DFT results

formula & space group & case & theory & remark & result \\
\hline
LaFeAl2O6 & I-42m & - & DFT (PBEsol) & not the ground state & directional harmonic mean hole mass ⟨1/mh*⟩⁻¹ 0.901 m0; max. atomic spin moment ms 3.895 μ_B \\
lanthanum yttrium oxide & P2_1/m & - & PW91 & doubtful & directional harmonic mean hole mass ⟨1/mh*⟩⁻¹ 4.707 m0 \\
vacancy-ordered double perovskite cesium hexachlorotellurate & - & -1% equibiaxial strain in (001) & r2SCAN meta-GGA & doubtful & directional harmonic mean hole mass ⟨1/mh*⟩⁻¹ 2.119 m0 \\
PbSnI6 & R3 & -0.8% uniaxial strain along [11-20] & PBEsol+D3 & - & directional harmonic mean hole mass ⟨1/mh*⟩⁻¹ 1.043 m0 \\